Simulation summary

Task: estimate the DFT (PBEsol) result for a sheet of SnSe2.
Answer: in-plane ⟨Y<sub>2D</sub>⟩ 60.73 N/m

Q: What does DFT (r2SCAN) give for a sheet of GaS?
A: The in-plane ⟨Y<sub>2D</sub>⟩ is 88.42 N/m.

Task: estimate the MACE-MPA-0 (machine-learned potential) result for a 2D slab of HfO<sub>2</sub> (hafnia).
Answer: in-plane ⟨Y<sub>2D</sub>⟩ 132.3 N/m

Task: estimate the PBE+D3(BJ) result for a 2D slab of Bi<sub>2</sub>S<sub>3</sub> (bismuth(III) sulfide).
Answer: in-plane ⟨Y<sub>2D</sub>⟩ 70.79 N/m